compound & symmetry & system & method & remark & result & measured \\
\hline
wurtzite AlN & P63mc & +1.12% shear strain between [11-20] and [1-100] & r2SCAN & - & hole conductivity effective mass (directional harmonic mean) 0.702 m_0; E(ε) − E(0) 0.551 meV atom⁻¹; τ 1.513 GPa & - \\
GaPb$_2$O$_3$Br & P4/nmm, No. 129 & at 9 GPa & PBEsol & - & hole conductivity effective mass (directional harmonic mean) 0.625 m_0 & - \\
selenium & C2/c, No. 15 & at 2 GPa & PBEsol+D3 & doubtful: the gap is so narrow that the bands may be inverted & hole conductivity effective mass (directional harmonic mean) 0.173 m_0 & Se (trigonal, P3121) at ambient pressure: hole mass 1.4 m_e (density-of-states) \\
cadmium silicon phosphide & I$\bar{4}$2d, No. 122 & +0.75% biaxial strain in the (001) plane & PBEsol & - & hole conductivity effective mass (directional harmonic mean) 0.259 m_0; E(ε) − E(0) 0.679 meV atom⁻¹; average of the two in-plane principal stresses (tension taken as positive) 0.748 GPa & unstrained CdSiP2 (chalcopyrite, I-42d): hole mass 0.7 m_e \\